Calculated properties

Calculations on one Br atom captured by the Ni monovacancy in trinickel silicide [Pm-3m] (Br next to 11 Ni and 1 Si, one Si atom moved from its own site to a site of Ni, including the vacancy's formation, Br taken from HBr with release of H2, removed Ni referred to the pure element) with RPBE on rescaled r2SCAN geometries (remark: not checked against measurements) yield a dissolution energy neglecting zero-point vibrations of 5.19 eV and a solution energy E_sol with r²SCAN ZPE of 5.19 eV.
Calculations on Sr/Mo co-substituted Pca2₁ HfO2 (Sr on 3.12% of cation sites, Mo on 3.12% of cation sites) (stress-free, one quasi-random Hf30SrMoO64 cell, uniform polarization reversal with the polar and spacer layers swapping roles) with r2SCAN+rVV10 (remark: this method missed its lab check; another path to the same state is lower; real films switch at far lower fields) yield an ideal coercive field from the steepest point of the switching energy profile, forward of 11.8 MV/cm and an intrinsic coercive field for backward switching, from the steepest slope of the energy path of 12.8 MV/cm.
With rev-vdW-DF2, we obtain for adsorbed PtF2 on Pt(111) (remark: this method missed its lab check) a surface binding energy of the adsorbate, E_b (negative if bound) of -2.78 eV and an energy of formation from Pt(s), HF(g) and H2(g) of 1.80 eV.
With HISS, we obtain for the Mg-vacancy pair (Mg_Ga–V_Ga) in wurtzite gallium(III) nitride (net spin 2 μB at charge -2 and 1 μB at charge -3) (remark: the pair isn't bound at some charges; this method missed its lab check) a (2-/3-) charge transition level above the VBM of 2.63 eV and a (2-/3-) charge transition level below the CBM of 1.43 eV.
With r2SCAN + transition-state theory, we obtain for interstitial H in amorphous In-Ga-Zn-O with an In:Ga:Zn atomic ratio of 2:3:1 (174-atom sample no. 5) (remark: a learned potential made the glass; not checked against measurements) a kinetic isotope effect for diffusion, D_H/D_D, at 100 °C of 3.3, a kinetic isotope effect for diffusion, D_H/D_D, at 200 °C of 2.3 and a kinetic isotope effect for diffusion, D_H/D_D, at 300 °C of 1.9.
Calculations on the reaction Zr(C2H4)Cp2Cl* → ZrCp2Cl* + C2H4* on Al-terminated D023-ZrAl3(110) with harmonic transition-state theory on RPBE//rev-vdW-DF2 (remark: a lower path, on which other bonds change too, may exist; the barrier may be far too high, as the path may not begin at the reactant's lowest pose) yield a log10(k_1/s⁻¹), forward step, T = 200 °C of 2.9, a log10(k_1/s⁻¹), forward step, T = 300 °C of 4.5, a log10(k_1/s⁻¹), forward step, T = 400 °C of 5.7 and a log10 of the backward rate constant in site⁻¹ s⁻¹ at 300 °C and unit coverages of -0.2.
With rev-vdW-DF2, we obtain for an ordered monolayer of the carboxylic acid C12H22O2 (R-COOH → RCOO* + H*, R = undec-10-enyl, H* on a surface anion) on clean monoclinic ZrO2(-111) (2.25 molecules per nm², 1 per cell) (remark: not checked against measurements) a ΔE_rxn per molecule (vs uncoated surface + gas, negative if favourable) of -3.07 eV and an energy change per unit area on reaction of the gas with the uncoated surface (negative if energy is released) of -6.9 eV/nm².
With DFT-PBEsol, we obtain for the band of the Si-O stretch of OH bonded to Ga and Si (one mode per cell) at the reacting site before the step Ga-O-H* + HfCl4 → Ga-O-HfCl3* + HCl (earlier: GaMe3 binds at O-H and loses Me as CH4, then H2O replaces the grafted group's Me with OH, releasing CH4 (twice)) on hydroxylated (101) face of α-cristobalite SiO2 with 4.9 OH nm⁻² present as single silanols (1.6 nm² cell) (remark: not checked against measurements; another conformer than in r2SCAN+rVV10; rough, from few k-points) an IR intensity per cell summed over both in-plane directions of 430 km/mol.
With HSE06-D3(BJ)//r2SCAN+rVV10, we obtain for the etch step HCl(g) → Cl (on 1 Al) + H (on 1 O), with the surface's O-Al and O-Al parted (HCl splitting its H-Cl bond, starting over Al and O) on amorphous Al2O3 surface with 7.2 fluorine atoms per square nanometer (1.11 nm² cell) (remark: a surface atom is also pulled from its site; one patch of a glass that a learned potential made; the surface is metastable, as it has a lower form) a calculated bandgap of the thin slab with surface states in the adsorbed-product configuration of 5.51 eV.
Calculations on a Ga atom (bonded to 4 O; 3.73 Å from the defect) at an O vacancy holding two H (charge +2; as one H on metal and a hydroxyl; the missing O was bonded to 2 Ga and 1 Zn; nearest metals Ga at 1.8 Å, Zn at 2.2 Å, Ga at 2.9 Å, Zn at 3.1 Å and Ga at 3.2 Å) in amorphous Ga-Zn oxide (Ga:Zn = 1:1) with LAK on r2SCAN geometries (remark: such values missed their lab check; a learned potential made the glass) yield a nuclear quadrupole coupling constant C_Q of ⁷¹Ga of -5.6 MHz.
Calculations on the etch step *YF2 + HF(g) → *YF2-F + H (on 1 O) (HF splitting its H-F bond) on fluorinated (111) surface of bixbyite Y2O3 (9.3 F per nm²) (at a site with one Y that starts bonded to O at 2.20, O at 2.22, O at 2.28, O at 2.33, F at 2.29 and F at 2.38 Å, 1.94 nm² cell) with r2SCAN+rVV10 (remark: not checked against measurements; the surface has many forms, and lower ones may exist) yield an energy of adsorption before reaction (negative = favourable) of -0.90 eV and a ΔE (separated reactants → product) of -1.62 eV.
With HSE06 on r2SCAN+rVV10 geometries, we obtain for the antipolar Pbca phase of ZrO2 with 12.5% Ti substitution on the cation sublattice (clamped to the polar phase's (001) plane at +2% biaxial strain, in its own lowest orientation, one quasi-random Zr28Ti4O64 cell) (remark: not checked against measurements) a relative energy (polar Pca2_1 film = 0) of 31.4 meV per formula unit.
With RPBE//rev-vdW-DF2, we obtain for the reaction ScCp2Cl* + H* → ScCp2* + HCl* on Al/Sc-terminated Al3Sc(111) precovered with 10.3 H per nm² (2.03 nm² cell) (remark: the saddle has no imaginary mode on a rigid slab) an activation energy relative to the separately adsorbed reactants of 1.70 eV.
With DFT-PBEsol, we obtain for diffusion of Al along the Mo(110)–TiN(111) coincidence boundary, TiN being Ti-terminated (matched at 14:13 surface cells, rotated by 0.8°, TiN strained by 0.2% and -2.7%) (remark: the same calculation in r2SCAN missed its lab check; an idealized interface) an energy difference between substitutional Al and the most stable state of Al there of 0.00 eV, an energy of the Al_Mo–v_Mo pair above the most favourable Al configuration there of 2.61 eV and an Al interstitial(cy) energy relative to the Al ground-state configuration there of 4.19 eV.
Calculations on an O atom (bonded to 3 In and 1 Ga; 3.98 Å from the defect) at interstitial H (charge +1; as a hydroxyl; nearest metals In at 2.7 Å, In at 2.7 Å, In at 2.8 Å, Ga at 3.0 Å and Ga at 3.4 Å) in amorphous indium-gallium oxide (1:1 In:Ga) with HSE06 on r2SCAN geometries (remark: such values missed their lab check; a learned potential made the glass) yield a ¹⁷O quadrupolar coupling constant C_Q of -2.62 MHz.
Calculations on an O atom (bonded to 2 In and 1 Ga; 3.19 Å from the defect) at an O vacancy (charge +2; the missing O was bonded to 2 In, 1 Ga and 1 Zn; nearest metals Zn at 2.2 Å, In at 2.3 Å, In at 2.3 Å, Ga at 2.9 Å and Ga at 3.2 Å) in amorphous In-Ga-Zn oxide (In:Ga:Zn = 1:3:2) with HSE06 on r2SCAN geometries (remark: such values missed their lab check; a learned potential made the glass) yield a ¹⁷O quadrupolar coupling constant C_Q of 4.52 MHz.
With HSE06 on r2SCAN geometries, we obtain for an In atom (bonded to 6 O; 3.56 Å from the defect) at two interstitial H from a split H2 (charge 0; as one H on metal and a hydroxyl; the metals nearest to either H are In at 1.7 Å, Zn at 2.5 Å, Ga at 2.6 Å, In at 2.6 Å and Ga at 3.0 Å) in amorphous In-Ga-Zn-O (In:Ga:Zn = 2:1:1) (remark: such values missed their lab check, which had only other elements; a learned potential made the glass; the structure isn't a minimum in HSE06) a ¹¹⁵In nuclear quadrupole coupling constant (C_Q) of 342 MHz.
With harmonic transition-state theory on optB88-vdW//rev-vdW-DF2, we obtain for *N2H4 + *F → *NH2NH + *HF on Ir(100) (remark: the same calculation in rev-vdW-DF2 missed its lab check on barriers; a lower minimum lies just before the saddle) a lg(k_f/s⁻¹) at 200 °C, site-normalised, unit coverages of 12.5, a lg(k_f/s⁻¹) at 300 °C, site-normalised, unit coverages of 12.9 and a lg(k_f/s⁻¹) at 400 °C, site-normalised, unit coverages of 13.1.
Calculations on the reaction Co(iPr-amd)2(g) → Co(s) + 3/2 HiPr-amd(g) + 1/2 CH3CH(CH3)NCCH2(g) + 1/2 CH3CN(g) + 1/4 C2H4(g) (HiPr-amd: N,N'-diisopropylacetamidine, iPr-amd: N,N'-diisopropylacetamidinate) with rev-vdW-DF2 (remark: this method missed its lab check, putting depositions too far uphill) yield an electronic contribution to the reaction energy of 0.15 eV, a reaction free energy at 200 °C with each gas at 1 bar of -1.55 eV, a reaction free energy at 300 °C with each gas at 1 bar of -1.88 eV and a reaction free energy at 400 °C with each gas at 1 bar of -2.21 eV.
With LAK on r2SCAN geometries, we obtain for InSb:Sn (F-43m, N_Sn = 2.3×10²⁰ cm⁻³, 1.56% of In sites) (periodic array of neutral dopants, at the undoped r2SCAN+rVV10 lattice, no spin-orbit coupling) (remark: the same calculation in HSE06 missed its lab check) a calculated doping-induced band gap change between the host-like band edges of -0.048 eV.
With B3LYP-D4/C-PCM, we obtain for transition state 4 for HF2⁻-mediated Ta-O bond scission in TaO(OH)2-OTaO(OH)2, a cluster model of Ta2O5, in aqueous solution (4 further explicit waters, etchant at 1 mol/L, a path on which the metal first binds the new group; at this point: Ta-O breaks) a r(Ta–O_leaving) of 3.217 Å and a magnitude of the imaginary frequency ν‡ of 45 cm^-1.
Calculations on an O atom (neighbours Zn at 1.97 Å (which has 4 O), Zn at 1.98 Å (5 O), Zn at 2.07 Å (4 O), In at 2.16 Å (5 O); 2.86 Å from the defect) at an O vacancy (charge +2; the missing O was bonded to 2 In and 2 Zn; nearest metals In at 1.8 Å, Zn at 2.2 Å, Zn at 2.5 Å, In at 2.9 Å and Zn at 3.2 Å) in amorphous indium-zinc oxide (1:5 In:Zn) (1 eV broadening, energy scale calibrated to ZnO's measured peak) with r2SCAN with half a core hole (remark: such values missed their lab check; a learned potential made the glass) yield an O K-edge onset energy (σ = 0.25 Mb) of 529.83 eV, an O K-edge absorption centroid position in the 528–548 eV window of 538.77 eV, an energy of the 1st of 5 peaks in the oxygen K-edge X-ray absorption spectrum of 530.4 eV, an E_peak (O K-edge XAS, 2nd of 5 peaks) of 535.6 eV, an O K-edge absorption peak energy (3rd of 5 peaks) of 538.1 eV and an oxygen K-edge absorption peak energy (4th of 5 peaks) of 542.0 eV.
Calculations on the surface reaction Hf(HI)(NH)I3_ads → Hf(NH)I3_ads + HI_ads at the Hf/N-terminated (100) surface of HfN with harmonic transition-state theory on optB88-vdW//rev-vdW-DF2 (remark: the same calculation in rev-vdW-DF2 missed its lab check on barriers; freeing the products takes more than this barrier; a reactant or product has no intact minimum) yield a log10(k_1/s⁻¹), forward step, T = 200 °C of 10.4, a log10(k_1/s⁻¹), forward step, T = 300 °C of 10.8 and a log10(k_1/s⁻¹), forward step, T = 400 °C of 11.0.
Calculations on the La-Ta pair (La_Hf–Ta_Hf) in hafnia [Pca2_1] (charge -1, spin 1/2, about C1 symmetry, nucleus: O with 1 Ta at 1.94 Å, 1 Hf at 2.05 Å and 1 La at 2.41 Å, 1.94 Å from the atom with the most spin) with r2SCAN on HSE06 geometries (remark: the electron may be partly the host's own; in a test radical the isotropic part was over 25% off the all-electron value) yield an a_iso(¹⁷O) of 0.43 MHz and an electron–nuclear dipolar coupling constant T for ¹⁷O (A∥ = A_iso + 2T) of -2.96 MHz.
With DFT-r2SCAN, we obtain for rutile GeO2 (P42/mnm) doped with F on 3.12% of the O sites (2.2×10²¹ cm⁻³) (periodic array of neutral dopants, at the undoped r2SCAN lattice, no spin-orbit coupling) (remark: not checked against measurements) a number of free electrons per dopant atom of 1.
With PBEsol (partly with r2SCAN force constants) + T-matrix and Boltzmann transport, we obtain for a Pt-for-Zn substitution (Pt_Zn) in wurtzite zinc(II) oxide [P6_3mc] (charge -1, 1 unpaired electron, Pt relaxed off the site, no free-carrier scattering, 1e20 defects/cm³, averaged over directions) (remark: the same calculation in r2SCAN missed its lab check on dopants that give free carriers; the defect's scattering is probably a little low; leaves out scattering by the defect's spin or reorientation) a lattice thermal conductivity κ_L at 200 K of 25.0 W m⁻¹ K⁻¹, a lattice thermal conductivity κ_L at 400 K of 15.5 W m⁻¹ K⁻¹ and a lattice thermal conductivity κ_L at 600 K of 11.1 W m⁻¹ K⁻¹.
Calculations on the H in-diffusion saddle point for the Al termination of Al3Ti(110) (the most weakly bound atom of an adsorbed layer of 10.0 H atoms/nm² (7 per cell), with the others left on the surface, between its most stable site on the surface and that up to 2.15 Å deep) with rev-vdW-DF2 yield a H height above the topmost atoms of the clean surface of -0.43 Å, a closest hydrogen–aluminum contact distance of 1.72 Å, a closest hydrogen–titanium contact distance of 1.75 Å, a r(H–H) to the nearest neighbouring H atom of 2.10 Å, a nearest-neighbor H–H distance between this atom and the rest of the layer of 2.10 Å and a Bader charge of the hydrogen atom of -0.86 e.
With HISS + transition-state theory with r2SCAN prefactors, we obtain for interstitial H in amorphous In-Ga-Zn-O with an In:Ga:Zn atomic ratio of 1:1:2 (162-atom sample no. 8) (remark: a learned potential made the glass; the activation energy is too high, to judge by measurements) a log10(D [cm²/s]) (q = +1, T = 100 °C) of -16.8 and a log10(D [cm²/s]) (q = +1, T = 400 °C) of -10.0.
Calculations on Mg on Si's site in RhSi [Pnma] with optB86b-vdW on r2SCAN geometries (remark: not checked against measurements) yield a solution energy of Mg relative to bulk Mg and bulk Si of 1.35 eV.
With DD-PBE0, we obtain for vacant O site in low-density amorphous InGaZnO4 (mass density 5.24 g/cm³) (32 sampled sites that can trap electrons, Fermi level at the conduction band minimum) (remark: a learned potential made the glass; not checked against measurements) a sites stable in the +2 charge state, as a share of all sites of 6 %.
With PBEsol ΔSCF on HSE06 geometries, we obtain for an O atom (bonded to 1 Si at 1.62 Å and 2 Hf at 2.19 to 2.23 Å; 2.3 Å from the defect's centre; at the interface) at an O vacancy (charge +1; spin moment 1 μB; 0.7 Å into the monoclinic HfO2 from the interface) in a stack of monoclinic HfO2(001) on amorphous SiO2 (remark: atoms' shifts narrowly missed their lab check; one small model of the interface) an O 1s core-level shift in the initial-state approximation, referenced to the average over interior sites of defect-free m-HfO2 of 0.75 eV and a total minus initial-state O 1s binding-energy shift, both referenced to the average inside monoclinic HfO2 without the defect of 0.62 eV.
Calculations on the band of the antisymmetric N-H stretch of weakly hydrogen-bonded NH2 bonded to Si (one mode per cell) at the reacting site after the step N-H* + Hf(NEtMe)4 → N-Hf(NEtMe)3* + HNEtMe on β-Si3N4(0001) covered with NH2 (6.0 nm⁻²) and NH (6.0 nm⁻²) (1.5 nm² cell) with DFT-PBEsol (remark: the product may have lower forms) yield a mean length of the bonds involved in the stretch of 1.022 Å.